Within r2SCAN, GdIn3O6 (space group P-3m1) is found to have a volumetric mass density of 7.11 g/cm³, a decomposition energy (negative if stable) of 70 meV/atom and a cohesion energy of 5.08 eV atom⁻¹.

YAuCl6 (space group C2) was studied in r2SCAN+rVV10, where its volumetric mass density equals 3.66 g/cm³, its decomposition energy (negative if stable) equals 74 meV/atom and its cohesion energy equals 3.51 eV atom⁻¹.

K2MnPdCl6 (space group P2_1/c) was studied in r2SCAN+U, where its volumetric mass density equals 3.05 g/cm³.

FeMoO4Br (space group Imm2) was studied in r2SCAN+U+rVV10, where its volumetric mass density equals 3.86 g/cm³ and its decomposition energy (negative if stable) equals 34 meV/atom.

NpRh2As2 (space group I4/mmm) was studied in PBE, where its volumetric mass density equals 11.05 g/cm³, its decomposition energy (negative if stable) equals 2 meV/atom, its cohesion energy equals 5.06 eV atom⁻¹ and its total DOS at the Fermi energy equals 1.27 per eV per atom.

NaYAsBr (space group P4/mmm) was studied in r2SCAN, where its volumetric mass density equals 4.38 g/cm³, its decomposition energy (negative if stable) equals 35 meV/atom, its cohesion energy equals 4.13 eV atom⁻¹ and its total DOS at the Fermi energy equals 0.02 per eV per atom.

Within PBE, BaCo2Ru2B4 (space group P-4) is found to have a volumetric mass density of 7.55 g/cm³, a decomposition energy (negative if stable) of 84 meV/atom, a cohesion energy of 5.84 eV atom⁻¹ and a total DOS at the Fermi energy of 0.21 per eV per atom.

cadmium carbodiimide (space group R3) was studied in r2SCAN+rVV10, where its volumetric mass density equals 4.70 g/cm³, its decomposition energy (negative if stable) equals 168 meV/atom and its cohesion energy equals 4.54 eV atom⁻¹.